Calculations on ordered PbS₀.₂₅Te₀.₇₅(1 0 0) surface [C2/m] (14.5 Å film) with DFT-LDA yield an electron affinity of 4.38 eV.
With HSE06 hybrid DFT, we obtain for the (110) surface of K2PdF4 [C2/m] (10.0 Å film) an electron affinity of 1.72 eV.
With HSE06 hybrid DFT, we obtain for CaHgO₂(112̄0) surface [R3̄m] (3.6 Å film) an electron affinity of 2.07 eV.
Calculations on ordered In₀.₅Al₀.₅P₀.₅As₀.₅(1 0 0) surface [Pmn2₁] (6.1 Å film) with r²SCAN+rVV10 yield an electron affinity of 4.69 eV.
Calculations on the (010) surface of KRuO3 [P21/c] (8.2 Å film) with r²SCAN+D3(BJ)-ATM yield an electron affinity of 3.47 eV.
Calculations on the (001) surface of Cd2SiO4 [Fddd] (14.8 Å film) with r²SCAN+D3(BJ)-ATM yield an electron affinity of 5.07 eV.
Calculations on the (100) surface of In5PAs4 [Imm2] (4.3 Å film) with HSE06 hybrid DFT yield an electron affinity of 3.32 eV.
With HSE06 hybrid DFT, we obtain for ordered Ga₀.₂Al₀.₈N(1 0 0) surface [I4̄] (13.9 Å film) an electron affinity of 4.48 eV.